Within r²SCAN shifted to the HSE06 gap, langasite-type La3Ga5GeO14 is found to have a refractive index at 589 nm (across c) of 1.91 and a refractive index at 589 nm (along c) of 1.92.

K2Pu2O7 [P21/m, monoclinic] was studied in r²SCAN+U, where its nearest neighbours (Pu–O) equals 1.80 Å and its nearest neighbours (K–O) equals 2.65 Å.

Within r²SCAN+rVV10, C17H13NO [P-1] is found to have a hole mass (at 5° from a) of 3.7 m_e and a hole mass (at 20° from [011]) of 14 m_e.

Within r²SCAN+U, PuO2(SO4) [P21/c, monoclinic] is found to have a site moments (Pu) of 1.63 μB.